Calculated properties

Within r²SCAN+rVV10, the reaction Hf* + 4 F* + 2 CH4(g) → Hf vacancy + HfF2(CH3)2(g) + 2 HF(g) at a top Hf atom (originally bonded to 5 F and 1 O) on amorphous HfO2 with 6.7 F/nm² (1.19 nm² surface cell) (remark: this method missed its lab check on which materials etch; one patch of a glass that a learned potential made; the surface is metastable, as it has a lower form) is found to have an energy of the overall reaction per atom removed of 9.02 eV.

Within RPBE//r²SCAN+rVV10, the reaction Al* + 3 F* + 3 HBr(g) → Al vacancy + AlBr3(g) + 3 HF(g) at a top Al atom (originally bonded to 3 O and 3 F) on fluorinated α-Al2O3(0001), with 15.3 F per nm² (1.37 nm² cell) (remark: r2SCAN+rVV10 missed its lab check on which materials etch) is found to have an energy of the overall reaction per atom removed of 3.04 eV.

The etch reaction AlF3(s) + 2 NH3(g) → AlF3(NH3)2(g) of AlF3 (bulk) (R-3c) was studied in ωB97M-V//r²SCAN+rVV10 (remark: only r2SCAN+rVV10 has a lab check's verdict), where its energy of the overall reaction per atom removed equals 0.54 eV.

The reaction Zn* + 2 F* + CO(g) → Zn vacancy + ZnF2(CO)(g) at a top Zn atom (originally bonded to 4 F and 1 O) on fluorinated wurtzite ZnO(10-10), with 11.9 F per nm² (1.34 nm² cell) was studied in rev-vdW-DF2//r²SCAN+rVV10 (remark: not checked against measurements; the surface is metastable, as it has a lower form), where its energy of the overall reaction per atom removed equals 2.03 eV.

The reaction Hf* + 4 F* + Ga(NMe2)3(g) → Hf vacancy + HfF3(NMe2)(g) + GaF(NMe2)2(g) at a top Hf atom (originally bonded to 6 F) on a-HfF4 (1.39 nm² surface cell) was studied in ωB97M-V//r²SCAN+rVV10 (remark: r2SCAN+rVV10 missed its lab check on which materials etch; one site of one small amorphous model), where its energy of the overall reaction per atom removed equals 3.45 eV.

Within RPBE//r²SCAN+rVV10, the reaction Zr* + 4 F* + Hhfac(g) → Zr vacancy + ZrF3(hfac)(g) + HF(g) at a top Zr atom (originally bonded to 6 F) on ZrF4(100) in the β phase (1.54 nm² surface cell) (remark: r2SCAN+rVV10 missed its lab check on which materials etch) is found to have an energy of the overall reaction per atom removed of 0.89 eV.

The reaction Zr* + 4 F* + 3 Sn(acac)2(g) → Zr vacancy + ZrF(acac)3(g) + 3 SnF(acac)(g) at a top Zr atom (originally bonded to 6 F) on ZrF4(100) in the β phase (1.54 nm² surface cell) was studied in rev-vdW-DF2//r²SCAN+rVV10 (remark: r2SCAN+rVV10 missed its lab check on which materials etch), where its energy of the overall reaction per atom removed equals 1.87 eV.

Within rev-vdW-DF2//r²SCAN+rVV10, the reaction Sn* + 4 F* + SiI4(g) → Sn vacancy + SnF3I(g) + SiFI3(g) at a top Sn atom (originally bonded to 6 F) on SnF4 (001) (1.65 nm² surface cell) (remark: r2SCAN+rVV10 missed its lab check on which materials etch) is found to have an energy of the overall reaction per atom removed of 2.02 eV.

Within rev-vdW-DF2//r²SCAN+rVV10, the reaction Ni* + 2 Cl* + 2 CNCH3(g) → Ni vacancy + NiCl2(CNCH3)2(g) at a top Ni atom (originally bonded to 5 Cl) on NiCl2(10-14) (1.44 nm² cell) (remark: not checked against measurements; another spin state is close in energy) is found to have an energy of the overall reaction per atom removed of -0.34 eV.